Calculated properties

## MnCo2In (Fm-3m)
r2SCAN results
remark: doubtful: the cells may be in different spin or electronic states, so their differences needn't come from the stated change
lowest zone-centre optic mode frequency (negative when imaginary): 174.6 cm-1

## Cs2Li2SSe (P4mm)
BLYP results
atomic volume: 29.9 A^3/atom

## cubic CsK3AuCl3 (Pm-3m), +3% equibiaxial strain in (111), other strain components zero
SCAN+rVV10 results
computed E_gap: 4.26 eV

## orthorhombic Mn3FeNi2Ge2 (Fmmm)
MACE-MPA-0 (machine-learned potential) results
E_f: -0.14 eV per atom

## rhombohedral ordered TiPtGe0.5Si0.5 (R3m), under biaxial strain of -1% in the (0001) plane
PBEsol results
remark: doubtful
average high-frequency dielectric constant: 18.43
long-wavelength index of refraction (isotropic average): 4.293

## monoclinic ordered CsIn0.5Ga0.5Se2 (C2)
SCAN+rVV10 results
hole eff. mass (directional harmonic avg.): 1.195 m_e

## tetragonal ordered MnIn0.5Ga0.5 (P4/mmm), using the Ti2InGa cell parameters
PBEsol+DMFT results
maximum dynamically screened moment of a d shell in the paramagnetic state: 3.462 μB
maximum instantaneous local moment of a d shell: 3.623 μB

## Ga6P3SbAs2 (Cm)
PET-MAD-S 1.6 (machine-learned potential) results
atomic volume: 22.4 A^3/atom

## orthorhombic MgCd2Se3 (Cmc21), under biaxial strain of -1% in the (001) plane
r2SCAN results
atomic volume: 27.6 A^3/atom

## monoclinic MgGa2GeN4 (Pm)
PBEsol results
bulk modulus: 169 GPa

## tetragonal CaTiNbIr2 (I-4m2)
PBEsol results
density of states within about 0.2 eV of the Fermi energy: 0.609 states/eV per atom
isotropic shear modulus μ (Hill approximation): 47.37 GPa
VRH Young's modulus: 128.7 GPa
c11: 203.1 GPa
c12: 124.8 GPa
c13: 119.8 GPa

## gamma-TiCu, under biaxial strain of +1.2% in the (100) plane
PET-OMAD-S (machine-learned potential) results
remark: without LO-TO splitting
highest phonon wavenumber at q = 0 (without LO–TO splitting): 299 cm-1